Calculated properties

At the transition-state theory on r²SCAN-D4//PBE0-D3(BJ) level, the gas-phase reaction Sb(NEt2)3 → SbH(NEt2)2 + EtN=CHMe (remark: not checked against measurements) shows a log10 of the first-order rate coefficient at the high-pressure limit, in s⁻¹, at 200 °C of -11.9, a log10 of the first-order rate coefficient at the high-pressure limit, in s⁻¹, at 300 °C of -7.4 and a log10 of the first-order rate coefficient at the high-pressure limit, in s⁻¹, at 400 °C of -4.3.
According to transition-state theory on r²SCAN-D4//PBE0-D3(BJ), the gas-phase reaction BMe2(OMe) → BHMe2 + HCHO (remark: not checked against measurements) has a log10 of the first-order rate coefficient at the high-pressure limit, in s⁻¹, at 200 °C of -13.9, a log10 of the first-order rate coefficient at the high-pressure limit, in s⁻¹, at 300 °C of -9.2 and a log10 of the first-order rate coefficient at the high-pressure limit, in s⁻¹, at 400 °C of -5.8.
According to transition-state theory on ωB97M(2)//PBE0-D3(BJ), the gas-phase reaction In(NEt2)3 → In(NHEt)(NEt2)2 + C2H4 (remark: not checked against measurements) has a log10 of the first-order rate coefficient at the high-pressure limit, in s⁻¹, at 200 °C of -15.0, a log10 of the first-order rate coefficient at the high-pressure limit, in s⁻¹, at 300 °C of -10.0 and a log10 of the first-order rate coefficient at the high-pressure limit, in s⁻¹, at 400 °C of -6.5.
According to transition-state theory on PBE0-D3(BJ), the gas-phase reaction Ge(OtBu)2 → Ge(OH)(OtBu) + Me2C=CH2 (remark: not checked against measurements) has a log10 of the first-order rate coefficient at the high-pressure limit, in s⁻¹, at 200 °C of -11.3, a log10 of the first-order rate coefficient at the high-pressure limit, in s⁻¹, at 300 °C of -6.9 and a log10 of the first-order rate coefficient at the high-pressure limit, in s⁻¹, at 400 °C of -3.8.
According to transition-state theory on PBE0-D3(BJ), the gas-phase reaction Cd(NEtMe)2 → Cd(NHMe)(NEtMe) + C2H4 (remark: not checked against measurements; a lower saddle may have been missed) has a log10 of the first-order rate coefficient at the high-pressure limit, in s⁻¹, at 200 °C of -13.4, a log10 of the first-order rate coefficient at the high-pressure limit, in s⁻¹, at 300 °C of -8.7 and a log10 of the first-order rate coefficient at the high-pressure limit, in s⁻¹, at 400 °C of -5.4.
According to transition-state theory on ωB97M(2)//PBE0-D3(BJ), the gas-phase reaction TiHBr3 → TiBr2 + HBr (remark: not checked against measurements; the functionals disagree widely; the products need a change of spin) has a log10 of the first-order rate coefficient at the high-pressure limit, in s⁻¹, at 200 °C of -11.0, a log10 of the first-order rate coefficient at the high-pressure limit, in s⁻¹, at 300 °C of -6.6 and a log10 of the first-order rate coefficient at the high-pressure limit, in s⁻¹, at 400 °C of -3.5.
At the transition-state theory on ωB97M-V//PBE0-D3(BJ) level, the gas-phase reaction InH2(NiPr2) → InH + HNiPr2 (remark: not checked against measurements) shows a log10 of the first-order rate coefficient at the high-pressure limit, in s⁻¹, at 200 °C of -9.4, a log10 of the first-order rate coefficient at the high-pressure limit, in s⁻¹, at 300 °C of -5.4 and a log10 of the first-order rate coefficient at the high-pressure limit, in s⁻¹, at 400 °C of -2.6.
According to transition-state theory on PBE0-D3(BJ), the gas-phase reaction SiCl3(NHEt) → SiHCl3 + HN=CHMe (remark: not checked against measurements) has a log10 of the first-order rate coefficient at the high-pressure limit, in s⁻¹, at 200 °C of -19.2, a log10 of the first-order rate coefficient at the high-pressure limit, in s⁻¹, at 300 °C of -13.6 and a log10 of the first-order rate coefficient at the high-pressure limit, in s⁻¹, at 400 °C of -9.7.
At the transition-state theory on ωB97M(2)//PBE0-D3(BJ) level, the gas-phase reaction SbH2(SH) → SbH + H2S (remark: not checked against measurements; the products need a change of spin) shows a log10 of the first-order rate coefficient at the high-pressure limit, in s⁻¹, at 200 °C of -5.6, a log10 of the first-order rate coefficient at the high-pressure limit, in s⁻¹, at 300 °C of -2.2 and a log10 of the first-order rate coefficient at the high-pressure limit, in s⁻¹, at 400 °C of 0.1.
According to transition-state theory on ωB97M(2)//PBE0-D3(BJ), the gas-phase reaction Ta(NtBu)H(NEt2)2 → Ta(NtBu)(NEt2) + HNEt2 (remark: not checked against measurements; the saddle lies below the separated products) has a log10 of the first-order rate coefficient at the high-pressure limit, in s⁻¹, at 200 °C of -17.2, a log10 of the first-order rate coefficient at the high-pressure limit, in s⁻¹, at 300 °C of -10.6 and a log10 of the first-order rate coefficient at the high-pressure limit, in s⁻¹, at 400 °C of -6.1.
According to transition-state theory on ωB97M-V//PBE0-D3(BJ), the gas-phase reaction ZnMe(iBu) → ZnHMe + Me2C=CH2 (remark: not checked against measurements) has a log10 of the first-order rate coefficient at the high-pressure limit, in s⁻¹, at 200 °C of -7.0, a log10 of the first-order rate coefficient at the high-pressure limit, in s⁻¹, at 300 °C of -3.4 and a log10 of the first-order rate coefficient at the high-pressure limit, in s⁻¹, at 400 °C of -0.9.
According to transition-state theory on ωB97M(2)//ωB97M-V, the gas-phase reaction TaF4(OiPr) → TaHF4 + Me2CO (remark: not checked against measurements; the saddle lies below the separated products) has a log10 of the first-order rate coefficient at the high-pressure limit, in s⁻¹, at 200 °C of -6.0, a log10 of the first-order rate coefficient at the high-pressure limit, in s⁻¹, at 300 °C of -2.8 and a log10 of the first-order rate coefficient at the high-pressure limit, in s⁻¹, at 400 °C of -0.5.
According to transition-state theory on CCSD(T)//PBE0-D3(BJ), the gas-phase reaction HfCl3(NHEt) → HfHCl3 + HN=CHMe (remark: not checked against measurements; the saddle lies below the separated products) has a log10 of the first-order rate coefficient at the high-pressure limit, in s⁻¹, at 200 °C of -6.4, a log10 of the first-order rate coefficient at the high-pressure limit, in s⁻¹, at 300 °C of -3.0 and a log10 of the first-order rate coefficient at the high-pressure limit, in s⁻¹, at 400 °C of -0.6.
According to transition-state theory on CCSD(T)//PBE0-D3(BJ), the gas-phase reaction AsH2(NEt2) → AsH3 + EtN=CHMe (remark: not checked against measurements) has a log10 of the first-order rate coefficient at the high-pressure limit, in s⁻¹, at 200 °C of -23.4, a log10 of the first-order rate coefficient at the high-pressure limit, in s⁻¹, at 300 °C of -17.0 and a log10 of the first-order rate coefficient at the high-pressure limit, in s⁻¹, at 400 °C of -12.5.
At the transition-state theory on ωB97M-V level, the gas-phase reaction B(iBu)3 → BH(iBu)2 + Me2C=CH2 (remark: not checked against measurements; the saddle lies below the separated products) shows a log10 of the first-order rate coefficient at the high-pressure limit, in s⁻¹, at 200 °C of -0.1, a log10 of the first-order rate coefficient at the high-pressure limit, in s⁻¹, at 300 °C of 2.2 and a log10 of the first-order rate coefficient at the high-pressure limit, in s⁻¹, at 400 °C of 3.9.
According to transition-state theory on PBE0-D3(BJ), the gas-phase reaction V(NtBu)(OiPr)3 → V(NtBu)(OH)(OiPr)2 + propene (remark: not checked against measurements) has a log10 of the first-order rate coefficient at the high-pressure limit, in s⁻¹, at 200 °C of -13.6, a log10 of the first-order rate coefficient at the high-pressure limit, in s⁻¹, at 300 °C of -8.7 and a log10 of the first-order rate coefficient at the high-pressure limit, in s⁻¹, at 400 °C of -5.3.
According to transition-state theory on ωB97M-V//PBE0-D3(BJ), the gas-phase reaction P(iBu)3 → PH(iBu)2 + Me2C=CH2 (remark: not checked against measurements) has a log10 of the first-order rate coefficient at the high-pressure limit, in s⁻¹, at 200 °C of -21.4, a log10 of the first-order rate coefficient at the high-pressure limit, in s⁻¹, at 300 °C of -15.3 and a log10 of the first-order rate coefficient at the high-pressure limit, in s⁻¹, at 400 °C of -10.9.
According to transition-state theory on r²SCAN-D4//PBE0-D3(BJ), the gas-phase reaction GaH2(SiH3) → GaH + SiH4 (remark: not checked against measurements) has a log10 of the first-order rate coefficient at the high-pressure limit, in s⁻¹, at 200 °C of -3.5, a log10 of the first-order rate coefficient at the high-pressure limit, in s⁻¹, at 300 °C of -0.7 and a log10 of the first-order rate coefficient at the high-pressure limit, in s⁻¹, at 400 °C of 1.2.
At the transition-state theory on ωB97M-V//PBE0-D3(BJ) level, the gas-phase reaction SbH2Me → SbH + CH4 (remark: not checked against measurements; the products need a change of spin) shows a log10 of the first-order rate coefficient at the high-pressure limit, in s⁻¹, at 200 °C of -7.2, a log10 of the first-order rate coefficient at the high-pressure limit, in s⁻¹, at 300 °C of -3.6 and a log10 of the first-order rate coefficient at the high-pressure limit, in s⁻¹, at 400 °C of -1.0.
According to transition-state theory on r²SCAN-D4//PBE0-D3(BJ), the gas-phase reaction Hf(NHiPr)(NMe2)3 → HfH(NMe2)3 + HN=CMe2 (remark: not checked against measurements; the saddle lies below the separated products) has a log10 of the first-order rate coefficient at the high-pressure limit, in s⁻¹, at 200 °C of -3.5, a log10 of the first-order rate coefficient at the high-pressure limit, in s⁻¹, at 300 °C of -0.7 and a log10 of the first-order rate coefficient at the high-pressure limit, in s⁻¹, at 400 °C of 1.4.
According to transition-state theory on ωB97M-V//PBE0-D3(BJ), the gas-phase reaction BiH2(NiPr2) → BiH + HNiPr2 (remark: not checked against measurements; the products need a change of spin) has a log10 of the first-order rate coefficient at the high-pressure limit, in s⁻¹, at 200 °C of -2.0, a log10 of the first-order rate coefficient at the high-pressure limit, in s⁻¹, at 300 °C of 0.6 and a log10 of the first-order rate coefficient at the high-pressure limit, in s⁻¹, at 400 °C of 2.5.
According to transition-state theory on r²SCAN-D4//PBE0-D3(BJ), the gas-phase reaction BH2(NHMe) → BH3 + HN=CH2 (remark: not checked against measurements; the saddle lies below the separated products) has a log10 of the first-order rate coefficient at the high-pressure limit, in s⁻¹, at 200 °C of -12.9, a log10 of the first-order rate coefficient at the high-pressure limit, in s⁻¹, at 300 °C of -7.6 and a log10 of the first-order rate coefficient at the high-pressure limit, in s⁻¹, at 400 °C of -4.5.
According to transition-state theory on r²SCAN-D4//PBE0-D3(BJ), the gas-phase reaction TeH(SH) → Te + H2S (remark: not checked against measurements; the products need a change of spin) has a log10 of the first-order rate coefficient at the high-pressure limit, in s⁻¹, at 200 °C of -1.2, a log10 of the first-order rate coefficient at the high-pressure limit, in s⁻¹, at 300 °C of 1.3 and a log10 of the first-order rate coefficient at the high-pressure limit, in s⁻¹, at 400 °C of 3.0.
According to transition-state theory on ωB97M-V//PBE0-D3(BJ), the gas-phase reaction SeH(OtBu) → SeH(OH) + Me2C=CH2 (remark: not checked against measurements) has a log10 of the first-order rate coefficient at the high-pressure limit, in s⁻¹, at 200 °C of -11.2, a log10 of the first-order rate coefficient at the high-pressure limit, in s⁻¹, at 300 °C of -6.8 and a log10 of the first-order rate coefficient at the high-pressure limit, in s⁻¹, at 400 °C of -3.7.
According to transition-state theory on r²SCAN-D4//PBE0-D3(BJ), the gas-phase reaction TeH(NMe2) → Te + HNMe2 (remark: not checked against measurements; the products need a change of spin) has a log10 of the first-order rate coefficient at the high-pressure limit, in s⁻¹, at 200 °C of -0.9, a log10 of the first-order rate coefficient at the high-pressure limit, in s⁻¹, at 300 °C of 1.5 and a log10 of the first-order rate coefficient at the high-pressure limit, in s⁻¹, at 400 °C of 3.3.
At the transition-state theory on r²SCAN-D4//PBE0-D3(BJ) level, the gas-phase reaction GaCl2(StBu) → GaCl2(SH) + Me2C=CH2 (remark: not checked against measurements) shows a log10 of the first-order rate coefficient at the high-pressure limit, in s⁻¹, at 200 °C of -5.0, a log10 of the first-order rate coefficient at the high-pressure limit, in s⁻¹, at 300 °C of -1.6 and a log10 of the first-order rate coefficient at the high-pressure limit, in s⁻¹, at 400 °C of 0.8.
At the transition-state theory on r²SCAN-D4//PBE0-D3(BJ) level, the gas-phase reaction GaMe2Et → GaHMe2 + C2H4 (remark: not checked against measurements) shows a log10 of the first-order rate coefficient at the high-pressure limit, in s⁻¹, at 200 °C of -2.7, a log10 of the first-order rate coefficient at the high-pressure limit, in s⁻¹, at 300 °C of 0.0 and a log10 of the first-order rate coefficient at the high-pressure limit, in s⁻¹, at 400 °C of 1.9.
According to transition-state theory on ωB97M-V//PBE0-D3(BJ), the gas-phase reaction GaMe2(OtBu) → GaMe2(OH) + Me2C=CH2 (remark: not checked against measurements) has a log10 of the first-order rate coefficient at the high-pressure limit, in s⁻¹, at 200 °C of -14.2, a log10 of the first-order rate coefficient at the high-pressure limit, in s⁻¹, at 300 °C of -9.3 and a log10 of the first-order rate coefficient at the high-pressure limit, in s⁻¹, at 400 °C of -5.8.
According to transition-state theory on ωB97M(2)//PBE0-D3(BJ), the gas-phase reaction SnMe3(OEt) → SnHMe3 + MeCHO (remark: not checked against measurements) has a log10 of the first-order rate coefficient at the high-pressure limit, in s⁻¹, at 200 °C of -10.2, a log10 of the first-order rate coefficient at the high-pressure limit, in s⁻¹, at 300 °C of -6.1 and a log10 of the first-order rate coefficient at the high-pressure limit, in s⁻¹, at 400 °C of -3.2.
According to transition-state theory on ωB97M(2)//PBE0-D3(BJ), the gas-phase reaction Ga(NEt2) → Ga(NHEt) + C2H4 (remark: not checked against measurements; a lower saddle may have been missed) has a log10 of the first-order rate coefficient at the high-pressure limit, in s⁻¹, at 200 °C of -17.5, a log10 of the first-order rate coefficient at the high-pressure limit, in s⁻¹, at 300 °C of -12.1 and a log10 of the first-order rate coefficient at the high-pressure limit, in s⁻¹, at 400 °C of -8.2.
At the transition-state theory on ωB97M-V//PBE0-D3(BJ) level, the gas-phase reaction GaH2(OtBu) → GaH2(OH) + Me2C=CH2 (remark: not checked against measurements) shows a log10 of the first-order rate coefficient at the high-pressure limit, in s⁻¹, at 200 °C of -13.7, a log10 of the first-order rate coefficient at the high-pressure limit, in s⁻¹, at 300 °C of -8.9 and a log10 of the first-order rate coefficient at the high-pressure limit, in s⁻¹, at 400 °C of -5.5.
At the transition-state theory on ωB97M(2)//PBE0-D3(BJ) level, the gas-phase reaction BH2(NHtBu) → BH + tBuNH2 (remark: not checked against measurements; the saddle lies below the separated products; the program warned about an electronic state) shows a log10 of the first-order rate coefficient at the high-pressure limit, in s⁻¹, at 200 °C of -37.7, a log10 of the first-order rate coefficient at the high-pressure limit, in s⁻¹, at 300 °C of -28.0 and a log10 of the first-order rate coefficient at the high-pressure limit, in s⁻¹, at 400 °C of -21.2.